Simulation summary

- Mg3Se2S in I-4m2: DFT-r2SCAN electronic contribution to the dielectric constant from r2SCAN 4.09
- RhVO4 (rhodium vanadate) in Cmcm: DFT-r2SCAN electronic contribution to the dielectric constant from r2SCAN 6.80
- Sr3BiN in Pm-3m: DFT-r2SCAN electronic contribution to the dielectric constant from r2SCAN 9.30
- HfO2 (hafnia) in Pca21: DFT-r2SCAN electronic contribution to the dielectric constant from r2SCAN 4.70; vs measured: HfO2 (phase not stated): electronic permittivity 4 (from refractive index squared)
- La3TaS7 in P63: DFT-r2SCAN electronic contribution to the dielectric constant from r2SCAN 6.70
- BBa3O3Sb in P63/mmc: DFT-r2SCAN electronic contribution to the dielectric constant from r2SCAN 5.04
- AlB6O18Sr6Y in R-3: DFT-r2SCAN electronic contribution to the dielectric constant from r2SCAN 3.01
- BaWS4 in I41/acd: DFT-r2SCAN electronic contribution to the dielectric constant from r2SCAN 4.15
- Ba2H6Mg in P-3m1: DFT-r2SCAN electronic contribution to the dielectric constant from r2SCAN 4.45
- Al3NbO12P2 in C2: DFT-r2SCAN electronic contribution to the dielectric constant from r2SCAN 2.49
- ordered Ga0.75Al0.25Sb in P-43m: DFT-r2SCAN electronic contribution to the dielectric constant from r2SCAN 13.64
- F5GaHg in C2/c: DFT-r2SCAN electronic contribution to the dielectric constant from r2SCAN 2.59